First-principles data

compound, symmetry, method, remark, highest Γ-point phonon frequency [cm⁻¹]
CMn2, P-3m1, r2SCAN, without LO-TO splitting, 579
Cd3STe2, Imm2, PBEsol+D4+SOC, without LO-TO splitting, 273
Cd4ZnS3Se2, R3m, Stillinger-Weber (force field), without LO-TO splitting, 421
InB3P2Sb2, Cmm2, PET-OMAD-S (machine-learned potential), without LO-TO splitting, 814